Compound; Symmetry; Theory; Result
Ca2HfSe4; Pbam, orthorhombic; r2SCAN+rVV10; "mean Bader charge (Ca) 1.50 e; mean Bader charge (Hf) 2.15 e; mean Bader charge (Se) -1.29 e"
La2Zn7Al; P-4m2; r2SCAN; "mean Bader charge (La) 1.49 e; mean Bader charge (Zn) -0.52 e; mean Bader charge (Al) 0.63 e"
ScMg2; P6/mmm, hexagonal; r2SCAN; mean Bader charge (Sc) 0.25 e
ZnBeS2; Pmc21, orthorhombic; r2SCAN; "mean Bader charge (Zn) 0.96 e; mean Bader charge (Be) 1.68 e; mean Bader charge (S) -1.32 e"
Ca4PtCu3; Pmm2, orthorhombic; r2SCAN; "mean Bader charge (Ca) 1.33 e; mean Bader charge (Pt) -1.85 e; mean Bader charge (Cu) -1.15 e"
Sr2MgAu3Sb4; P-4m2, tetragonal; r2SCAN+rVV10; "mean Bader charge (Sr) 1.47 e; mean Bader charge (Mg) 1.57 e; mean Bader charge (Au) -0.85 e; mean Bader charge (Sb) -0.49 e"
AuNb2Te4; C2/m, monoclinic; r2SCAN+rVV10; "mean Bader charge (Au) -0.15 e; mean Bader charge (Nb) 1.01 e; mean Bader charge (Te) -0.47 e"
Rb3NpO4; P2/c, monoclinic; r2SCAN+U; "mean Bader charge (Rb) 0.83 e; mean Bader charge (Np) 2.60 e; mean Bader charge (O) -1.27 e"
shandite-type Co3InSnS2; -; r2SCAN; "mean Bader charge (Co) 0.06 e; mean Bader charge (In) 0.77 e; mean Bader charge (Sn) 0.64 e; mean Bader charge (S) -0.79 e"
Mn2As3; R-3c; r2SCAN; "mean Bader charge (Mn) 0.76 e; mean Bader charge (As) -0.51 e"
ScFe3Ge2; P63/mmc, hexagonal; r2SCAN; "mean Bader charge (Sc) 1.56 e; mean Bader charge (Fe) 0.05 e; mean Bader charge (Ge) -0.85 e"
MgVRh; P4/nmm, tetragonal; r2SCAN; "mean Bader charge (Mg) 1.33 e; mean Bader charge (V) 0.73 e; mean Bader charge (Rh) -2.06 e"